compound & symmetry & functional & result \\
\hline
Cs3KCr2Br9 & P-3m1 & r2SCAN+U+rVV10 & effective density of states for holes at T = 300 K 4.6e+19 per cm³; ΔE to next VB (same spin) 1.25 eV; energy spacing ΔE between the α- and β-spin valence-band tops 1.33 eV \\
LiCuF2 & R-3m & r2SCAN shifted to the HSE06 gap & refractive index at 589 nm (E ⊥ c) 2.02; n_c(589 nm) 1.65 \\
Sc2ZrGaC & P4/mmm, No. 123 & DFT (r2SCAN) & unsigned quadrupole coupling constant (QCC) of Zr 115 MHz; max. NQR freq. (Zr) 34.6 MHz; electric field gradient (EFG) V_zz at gallium nuclei 0.40 ×10²¹ V/m²; Ga quadrupolar asymmetry parameter η_Q 0.00; unsigned quadrupole coupling constant (QCC) of Ga 1.67 MHz; max. NQR freq. (Ga) 0.834 MHz \\
KPaVO5 & C2/c & hybrid DFT (HSE06) & calculated energy gap 2.29 eV \\
Na2Co2(C2O4)3·2H2O & P21/c & r2SCAN+U+rVV10 & electron occupation of the 2p subshell per oxygen atom 4.8; O 2p-band center vs. VBM (occupied states) -4.01 eV \\
UCr6P4 & Pmmn, No. 59 & DFT (r2SCAN) & DOS(E_F) (with SOC) 0.51 per eV per atom \\
KSbS3 & P2_1, No. 4 & r2SCAN+rVV10 shifted to the HSE06 gap & calculated E_onset − E_g 0.11 eV; E_onset (direct absorption, α = 10/μm) 2.80 eV; coefficient of direct absorption for 589 nm light 0.00 per μm; limiting efficiency of a 0.5-micrometre-thick solar cell based on the direct absorption spectrum 10.9 % \\
RhPdSn4 & P4/mmm & DFT (r2SCAN) & lightness (L*) 80; a* -1; b* (CIELAB color) 1; chroma (C*_ab) 2 \\